{"compound": "TlTe2", "space_group": "Pnnm", "method": "r2SCAN+rVV10", "formation energy from the elements [eV/atom]": -0.1}
{"compound": "NaAlGeO4", "space_group": "I-4", "system": "(121) surface", "method": "r2SCAN meta-GGA", "remark": "may be polar", "E_surf [J/m²]": 1.4}
{"compound": "Hf2GeSeS4", "space_group": "P2_1/m", "method": "the study of doping limits (r2SCAN+rVV10, against HSE06's band edges)", "CBM energy minus n-type Fermi-level pinning energy [eV]": 0.04, "p-type doping limit above the VBM [eV]": -0.56}
{"compound": "Tl2LaCl5 (thallium lanthanum chloride)", "space_group": "Pnma", "method": "r2SCAN+rVV10", "elastic shear modulus [GPa]": 11, "E [GPa]": 30}
{"compound": "Ni8Cu3Ga4Sn2Ge2", "space_group": "Pm", "method": "r2SCAN meta-GGA", "elastic shear modulus [GPa]": 65, "E [GPa]": 171}
{"compound": "LiV3O4 (lithium vanadium oxide)", "space_group": "Cmmm", "method": "r2SCAN meta-GGA", "bulk modulus B_0 [GPa]": 172}
{"compound": "NaSiO(OH)3", "space_group": "P6_3", "method": "r2SCAN+rVV10", "mass density [g/cm^3]": 2.29, "signed distance to the hull of all other phases (positive above) [meV atom⁻¹]": -3, "cohesive energy of the solid [eV/atom]": 4.63}
{"compound": "CsMgP", "space_group": "P4/nmm", "method": "the study of doping limits (r2SCAN+rVV10, against HSE06's band edges)", "p-type doping limit above the VBM [eV]": -0.22, "CBM energy minus n-type Fermi-level pinning energy [eV]": -0.52, "larger of the n-type and p-type doping limits [eV]": -0.22}
{"compound": "LaMg2PN4", "space_group": "P3_121", "method": "r2SCAN+U, at the ground state's structure", "estimated energy of the trivalent cerium 5d state below the bottom of the conduction band [eV]": 0.27}
{"compound": "perovskite dysprosium orthogallate", "system": "zinc on the gallium site", "method": "derived from HSE06, and from the study of a defect (r2SCAN, against HSE06's band edges, with one trapped carrier's self-interaction removed)", "remark": "4f levels left out", "depth of the dopant acceptor level from the nearest band edge [eV]": 1.50}
{"compound": "KBa3Cu8S8 (potassium barium copper sulfide)", "space_group": "C2/m", "method": "r2SCAN meta-GGA", "formation energy from the elements [eV/atom]": -1.0}
{"compound": "ordered SrTe0.4S0.6", "space_group": "P-3m1", "method": "r2SCAN+rVV10", "bulk modulus B_0 [GPa]": 46}